With Stillinger-Weber (force field), we obtain for Cd6S5Te (space group Cm) a frequency of the lowest Γ-point optical mode (negative values denote imaginary frequencies) of 64.63 1/cm.
Calculations on I₂Rb (space group C2/m) with RS-DDH yield a theoretical E_g (direct) of 3.061 eV.